Compound & Symmetry & Case & Functional & Remark & Formation enthalpy [eV] \\
\hline
tetragonal InPd$_2$Tm$_2$ & No. 127 & neutral point defect Va$_{\mathrm{Tm}}$, Tm-rich conditions & DFT-r2SCAN & - & 3.32 \\
S-phase Al$_2$CuMg & - & neutral point defect Va$_{\mathrm{Mg}}$, Mg-rich conditions & DFT-r2SCAN & - & 1.33 \\
hexagonal FeGe & No. 191 & neutral point defect Va$_{\mathrm{Ge}}$, under Ge-rich growth conditions, 1a site at x = 0, y = 0, z = 0 & DFT-r2SCAN & - & 1.44 \\
ScZr4N5 & I4/m & neutral Sc vacancy, Sc-rich & DFT-r2SCAN & - & 3.26 \\
wurtzite AsIn & No. 186 & neutral point defect Va$_{\mathrm{In}}$, In-rich conditions & r2SCAN+rVV10 & ends as As on In's site beside a vacancy of As & 3.32 \\
cubic Al$_8$As$_7$Sb & No. 216 & neutral point defect Va$_{\mathrm{As}}$, 24g position, fractional coordinates 0.5, 0.25, 0.25, As-rich chemical potential & DFT-r2SCAN & - & 4.20 \\
monoclinic TiV$_8$ & No. 12 & neutral point defect Va$_{\mathrm{Ti}}$, Ti-rich conditions & DFT-r2SCAN & - & 2.67 \\
CsCl-type RuV & - & neutral point defect Va$_{\mathrm{Ru}}$, Ru-rich conditions & DFT-r2SCAN & - & 1.78 \\
YAM (Al$_2$O$_9$Y$_4$) & - & neutral point defect Va$_{\mathrm{Al}}$, Wyckoff 4e, x = 0.22, y = 0.18, z = 0.63, aluminum-rich growth conditions & DFT-r2SCAN & - & 11.14 \\
BaPtAs & P213 & neutral As vacancy, As-rich & r2SCAN+rVV10 & - & 3.27 \\
hexagonal BBa$_3$O$_3$Sb & No. 194 & neutral point defect Va$_{\mathrm{Sb}}$, Sb-rich conditions & r2SCAN+rVV10 & - & 4.53 \\
orthorhombic Mg$_3$Nb$_2$O$_8$ & No. 64 & neutral point defect Va$_{\mathrm{O}}$, 16g position, fractional coordinates 0.24, 0.12, 0.49, O-rich chemical potential & DFT-r2SCAN & - & 6.23 \\
D019 GeMn$_3$ & - & neutral point defect Va$_{\mathrm{Ge}}$, Ge-rich conditions & DFT-r2SCAN & ends as Mn on Ge's site beside a vacancy of Mn & 1.90 \\
Ca$_3$Ga$_2$O$_{12}$Si$_3$ garnet & - & neutral point defect Va$_{\mathrm{Ca}}$, Ca-rich conditions & DFT-r2SCAN & - & 10.90 \\
tetragonal F$_2$OSb$_2$Sr$_2$Ti$_2$ & No. 139 & neutral point defect Va$_{\mathrm{Sb}}$, Sb-rich conditions & DFT-r2SCAN & - & 2.64 \\
D024 Pd$_3$Zr & No. 194 & neutral point defect Va$_{\mathrm{Pd}}$, 6g position, fractional coordinates 0.5, 0, 0, Pd-rich chemical potential & DFT-r2SCAN & - & 2.16 \\
LaNiGa2 & Cmmm & neutral Ga vacancy, site 2a at 0 0 0, Ga-rich & DFT-r2SCAN & - & 2.09 \\
rhombohedral In$_3$O$_6$Sn & No. 148 & neutral point defect Va$_{\mathrm{In}}$, In-rich conditions & DFT-r2SCAN & - & -1.57 \\
monoclinic Ga$_2$O$_4$Sr & No. 14 & neutral point defect Va$_{\mathrm{O}}$, Wyckoff 4e, x = 0.45, y = 0.14, z = 0.47, oxygen-rich growth conditions & DFT-r2SCAN & - & 3.71 \\
cubic O$_6$Sc$_3$Y & No. 206 & neutral point defect Va$_{\mathrm{Sc}}$, Sc-rich conditions & DFT-r2SCAN & - & 13.19 \\
orthorhombic CuMg$_4$Y & No. 65 & neutral point defect Va$_{\mathrm{Cu}}$, Cu-rich conditions & DFT-r2SCAN & - & 0.87 \\
CuAu-type CuInS$_2$ & - & neutral point defect Va$_{\mathrm{Cu}}$, Cu-rich conditions & DFT-r2SCAN & - & 0.65 \\
NiAl2O4 & Imma & neutral O vacancy, site 8i at 0.22 0.25 0.01, O-rich & r2SCAN+U & - & 6.46 \\
Ti2Ge3Si & C2221 & neutral Ti vacancy, site 4b at 0 0.25 0.25, Ti-rich & DFT-r2SCAN & - & 3.39 \\
paratellurite (O$_2$Te) & - & neutral point defect Va$_{\mathrm{Te}}$, Te-rich conditions & DFT-r2SCAN & - & 5.46 \\
Sc3Rh5B2 & P4/mbm & neutral Sc vacancy, site 2a at 0 0 0, Sc-rich & DFT-r2SCAN & - & 3.78 \\
aluminogermanate sodalite Al$_3$Ge$_3$ILi$_4$O$_{12}$ & - & neutral point defect Va$_{\mathrm{Li}}$, Li-rich conditions & DFT-r2SCAN & - & 5.10 \\
CuAu-ordered GaInSb$_2$ & - & neutral point defect Va$_{\mathrm{Ga}}$, Ga-rich conditions & r2SCAN+rVV10 & - & 1.92 \\
yavapaiite-type BaHfO$_8$P$_2$ & - & neutral point defect Va$_{\mathrm{Ba}}$, Ba-rich conditions & DFT-r2SCAN & - & 12.01 \\
orthorhombic B$_4$Cr$_3$ & No. 71 & neutral point defect Va$_{\mathrm{Cr}}$, under Cr-rich growth conditions, 2a site at x = 0, y = 0, z = 0 & DFT-r2SCAN & - & 2.09 \\
TiAg3Zn12 & P4/mmm & neutral Ti vacancy, Ti-rich & DFT-r2SCAN & - & 1.38 \\
cubic Ba$_4$Ir$_6$O$_{19}$ & No. 197 & neutral point defect Va$_{\mathrm{O}}$, under O-rich growth conditions, 2a site at x = 0, y = 0, z = 0 & DFT-r2SCAN & - & 1.07 \\